With r2SCAN meta-GGA, we obtain for ordered AlP₀.₄As₀.₄Sb₀.₂ (space group R3m, #160) a reciprocal of the direction-averaged inverse hole effective mass of 0.293 m_0.

With DFT-LDA, we obtain for C₉H₄Cl₃IO (space group P1̄, #2) (P = 1.5 GPa) a reciprocal of the direction-averaged inverse hole effective mass of 2.265 m_0.

With MS-B86bl, we obtain for Cs₂CeI₆ (space group Fm3̄m, #225) (remark: doubtful) a reciprocal of the direction-averaged inverse hole effective mass of 1.583 m_0.

With DFT (PBEsol), we obtain for ZnS (space group P6₃/mmc, #194) a reciprocal of the direction-averaged inverse hole effective mass of 0.467 m_0. When ZnS (phase not stated) is measured, the hole mass is 0.58 m_e.

With DFT (PBEsol), we obtain for ordered PbS₀.₂₅Se₀.₅Te₀.₂₅ (space group C2/m, #12) (+1.5% (001) biaxial strain, out-of-plane dimension fixed) (remark: doubtful) a reciprocal of the direction-averaged inverse hole effective mass of 0.125 m_0.

With TASK, we obtain for BaLa₂PbO₆ (space group R3̄, #148) a reciprocal of the direction-averaged inverse hole effective mass of 1.060 m_0 and a median energy of optical transitions of 9.516 eV.

With r2SCAN+D3(BJ), we obtain for C₃H₄I₂O₂ (space group P2₁/c, #14) a reciprocal of the direction-averaged inverse hole effective mass of 2.222 m_0.

With r2SCAN meta-GGA, we obtain for AgCNSe (space group Pnnm, #58) a reciprocal of the direction-averaged inverse hole effective mass of 0.696 m_0.

With DFT (PBEsol), we obtain for β-CuCNS (space group P6₃mc, #186) a reciprocal of the direction-averaged inverse hole effective mass of 0.716 m_0.

Calculations on ordered MgTe₀.₂Se₀.₈ (space group Immm, #71) with mTASK yield a reciprocal of the direction-averaged inverse hole effective mass of 0.470 m_0.

With r2SCAN meta-GGA, we obtain for MgSn₅O₆ (space group P4mm, #99) (+1% isotropic strain within the (001) plane) a reciprocal of the direction-averaged inverse hole effective mass of 1.402 m_0.

With r2SCAN+D3(BJ), we obtain for monoclinic ferrocene (C₁₀H₁₀Fe) (P = 4 GPa) (remark: doubtful) a reciprocal of the direction-averaged inverse hole effective mass of 7.908 m_0.

Calculations on Ga₅ScN₆ (space group Pmm2, #25) with LAK yield a reciprocal of the direction-averaged inverse hole effective mass of 0.558 m_0.

Calculations on C₈H₉NOS (space group P1̄, #2) (P = 1.5 GPa) with r2SCAN+D3(BJ) yield a reciprocal of the direction-averaged inverse hole effective mass of 2.269 m_0.

With DFT (PBEsol), we obtain for ordered In₀.₂₅Al₀.₇₅As₀.₂₅P₀.₂₅Sb₀.₅ (space group I2₁2₁2₁, #24) a reciprocal of the direction-averaged inverse hole effective mass of 0.174 m_0.

With vdW-DF, we obtain for SnC₂N₂Se₂ (space group P1̄, #2) (P = 1 GPa) (remark: doubtful) a reciprocal of the direction-averaged inverse hole effective mass of 0.628 m_0.

Calculations on Be₂Zn₅S₇ (space group R3m, #160) with PBEsol+D4 yield a reciprocal of the direction-averaged inverse hole effective mass of 0.515 m_0.

Calculations on KBiSeTe (space group R3m, #160) with r2SCAN meta-GGA (remark: doubtful) yield a reciprocal of the direction-averaged inverse hole effective mass of 1.714 m_0.

With DFT (PBEsol), we obtain for YTaO₄ (space group Cmc2₁, #36) (under uniaxial strain of +1.5% in the [001] direction) (remark: doubtful) a reciprocal of the direction-averaged inverse hole effective mass of 2.206 m_0.

Calculations on ordered BiSb₂O₄Br₀.₅Cl₀.₅ (space group I4/mmm, #139) with DFT (PBEsol) yield a reciprocal of the direction-averaged inverse hole effective mass of 0.713 m_0, a GH of 39.32 GPa, an E_VRH of 100.8 GPa, a stiffness matrix element C11 of 211.9 GPa and a stiffness matrix element C12 of 45.07 GPa.

Calculations on CoCu3C6N6 (space group P-31m) with revTPSS yield a reciprocal of the direction-averaged inverse hole effective mass of 1.791 m_0.

Calculations on C₁₈H₁₆Cl₂N₄Pd (space group P1̄, #2) (P = 1.5 GPa) with HSE06+D3 (remark: doubtful) yield a reciprocal of the direction-averaged inverse hole effective mass of 2.076 m_0.

Calculations on C₃H₃N₇S₃ (space group P1̄, #2) (P = 1.5 GPa) with rVV10 (remark: doubtful) yield a reciprocal of the direction-averaged inverse hole effective mass of 3.222 m_0.

Calculations on Zn₃SSeTe (space group Imm2, #44) (under uniaxial strain of -1.5% in the [010] direction) with vdW-DF yield a reciprocal of the direction-averaged inverse hole effective mass of 0.272 m_0.